Simulation summary

MACE-MPA-0 (machine-learned potential) gives Hf5NbRh4 (space group P4/mmm) a single-crystal elastic constant C44 of 45.75 GPa, a Poisson's ratio (Voigt–Reuss–Hill average) of 0.376, a speed of sound (longitudinal, polycrystalline) of 4.153 km s⁻¹, an aggregate shear-wave velocity VS of 1.852 km s⁻¹ and a ΘD (elastic) of 237.6 K.

LDA predicts that the CaGa2Ni2 (100) surface (space group I4/mmm) (4.1 Å thick film) (remark: doubtful) has a N(E) within ~0.2 eV of EF of 0.442 states/eV per atom.

WC predicts that Y_Ca in CaCuF5 (space group C2/c) (site fraction 1/4) (remark: not the ground state; doubtful: it includes the strain energy of another functional's geometry) has a substitutional energy of -4.39 eV.

r2SCAN gives Bi_Pd in kotulskite (PdTe) (space group P6_3/mmc) (6.25% Bi substitution) a unit-cell edge length a of 4.222 Å, a cell length c of 5.833 Å, an average nearest-neighbor distance at the 8-coordinate dopant site of 3.049 Å and a ΔV/V (per-atom volumes) of 3.626 %.

r2SCAN+rVV10 gives Ir substituting for Rh in CaYRh4Ge4 (space group Cmmm) (1 in 12) a substitutional energy of 0.31 eV.

r2SCAN gives Cd_Ga (site 2 of 4) in Ga8Sr3 (space group C2/m) (site fraction 1/24) a N(E) within ~0.4 eV of EF of 0.367 states/eV per atom.

HSE06 gives the CdNa2O4Ti (100) surface (space group I-4) (5.1 Å thick film) a theoretical minimum vertical band gap of 3.857 eV.

r2SCAN gives V_Sc⁰ in MgNiSc (space group P4/mmm) (supercell size: 24 atoms) an average outward displacement of the defect's nearest neighbors of 0.004 Å and a greatest distance moved by any host atom of 0.373 Å.

PBEsol predicts that Fe5Ir (space group Cmmm) has a N(E) within ~0.2 eV of EF of 0.924 states/eV per atom, a spin polarisation of the electronic states near the Fermi level of 22.27 % and a highest spin moment of any atom of 2.535 Bohr magnetons.

HSE12s gives Ge substituting for As (site 2 of 2) in Cs2Mo3As3 (space group P-6m2) (1 in 12) a N(E) within ~0.4 eV of EF of 0.354 states/eV per atom.

PBEsol gives the Ga2NiY (001) surface (space group Cmcm) (13.1 Å thick film) a work function Φ of 4.19 eV.

SevenNet-0 (machine-learned potential) predicts that Cd2CsORbSe2 (space group P-1) has an average volume per atom of 30.3 Å³ per atom.

HSE06 gives Au_Zn (site 2 of 2) in CdHg3S6Zn2 (space group P3m1) (site fraction 1/6) (remark: doubtful: it includes the strain energy of another functional's geometry) a substitutional energy of 2.91 eV.

r2SCAN predicts that a neutral F vacancy in CsAgPbF6 (space group P312) (27-atom cell, from the pure elements) has a defect formation energy of 2.85 eV.

r2SCAN predicts that AlNi2Ti2 (space group P4/mbm) has a N(E) within ~0.4 eV of EF of 0.616 states/eV per atom.

PBEsol+DMFT predicts that Mn3GaN (space group Pm-3m) has a largest long-lived d-shell local moment in the paramagnetic state of 1.278 Bohr magnetons and a highest instantaneous on-site magnetic moment of the d electrons of 2.317 Bohr magnetons.